Within r²SCAN, Zn_Si in 4H-SiC (hexagonal (h) Si lattice site, total magnetic moment 2 μB in charge state 0 and 1 μB in charge state -1, metastable form for charges 0 and -1) (remark: the spin is unsure; such values missed their lab check) is found to have an emission width at 0 K (electron capture at charge 0) of 0.26 eV.
Within HSE, the W_Hf–V_O pair in monoclinic HfO2 (P2_1/c, No. 14) (on an O site with 3 Hf neighbours (mean bond length 2.08 Å), total moment 2 μB at q = +2 and 1 μB at q = +1, metastable geometry at q = +2 and +1) (remark: the host also self-traps holes; such values missed their lab check) is found to have an emission width at 0 K (hole capture at charge +1) of 0.47 eV.